* Ga2AlAs3 (Imm2), -1.6% biaxial strain in the (001) plane: GFN1-xTB (tight binding) (remark: without LO-TO splitting) highest zone-center phonon frequency 337 cm-1
* TiMo6 intermetallic (Fmmm): EAM (force field) lowest optical phonon at the zone centre (negative if imaginary) 60.07 cm⁻¹
* BiVO4 (bismuth vanadate) (P2/m): DFT (PBEsol) (remark: doubtful) density of states within about 0.2 eV of the Fermi level 0.128 states/eV per atom
* ZrMoN2 (P-6m2): PET-MAD-S 1.6 (machine-learned potential) volume 11.1 Å³/atom
* LaKSiS4 (P21/m), +1.2% (001) biaxial strain: DFT (r2SCAN) lattice constant a 6.690 Å, lattice constant b 6.697 Å, lattice constant c 8.648 Å, density 2.998 g/cm³, mean distance to the nearest neighbour 2.397 Å, shortest distance from Si to its first shell of neighbours 2.101 Å; vs lab value: unstrained LaKSiS4 (monoclinic): density 3.127 g/cm³ (single crystal, from X-ray cell)
* rhodium platinum boride (Rh5PtB6) (R32), -0.5% (0001) biaxial strain: DFT (r2SCAN) (remark: doubtful) density of states within about 0.4 eV of the Fermi level 0.221 states/eV per atom
* ordered Ge1.5Si1.5N4 (Imm2), uniaxial strain ∥ [100]: -4.5%: DFT (PBE) uniaxial stress, positive in tension -24.47 GPa
* ordered In1.5Ga0.5O3 (R-3), ordering with R-3 symmetry, 50% of pairs unlike: DFT (PBEsol) density 7.069 g/cm³, mean distance to the nearest neighbour 2.058 Å, lattice constant a 5.390 Å, lattice constant c 28.58 Å
* ordered Sc0.75Al0.25N (Pmmm), +1.5% (100) biaxial strain: DFT (PBEsol) calculated smallest direct gap 0.214 eV
* copper zinc tin oxide (Cu2ZnSnO4) (P-3m1), (0001) biaxial strain, ε∥ = -2.4%, ε⊥ = 0: DFT (PBEsol) mean distance to the nearest neighbour 1.869 Å, shortest distance from O to its first shell of neighbours 1.752 Å, longest distance from O to its first shell of neighbours 1.859 Å
* Ag5CuSn2 (Pmm2), -2.4% uniaxial strain along [100]: PET-MAD-S 1.6 (machine-learned potential) energy relative to the unstrained cell 2.531 meV/atom, uniaxial stress, positive in tension -1.892 GPa
* ordered Ta0.4Nb0.6C (C2/m): SevenNet-l3i5 (machine-learned potential) (remark: without LO-TO splitting) highest zone-center phonon frequency 640 cm-1